Calculations on Ca2Co2CuO5 [Amm2] with v2-sregTM yield a largest spin moment on one atom of 1.618 μB.

Calculations on Mn5CoNi [R3m] with MEAM (force field) yield a volume of 12.0 Å³ per atom.

Calculations on In7Pt3 [Im-3m] with MACE-MPA-0 (machine-learned potential) yield an energy of formation of -0.42 eV per atom.

With PBEsol+DMFT, we obtain for Co2CrGe Heusler alloy (-3% (110) biaxial strain) a largest lasting moment of a d shell in the paramagnet of 2.591 μB and a largest instantaneous moment of a d shell of 3.040 μB.

Calculations on NbS2 [R-3m] with HSE06+D3(BJ) yield a density of states within about 0.2 eV of the Fermi level of 0.463 states/eV per atom and a mean Fermi velocity of 5.554 10⁵ m/s.

With DFT (PBEsol), we obtain for NiInCo4 [P-6m2] an energy of formation of 0.31 eV per atom.

With PET-OMat-S (machine-learned potential), we obtain for NbHf3N [Pm-3m] a bulk modulus of 161 GPa.

Calculations on C16H12N8Se2 [P-1] (at 1.5 GPa) with r²SCAN+D3(BJ) yield a volume of 9.6 Å³ per atom.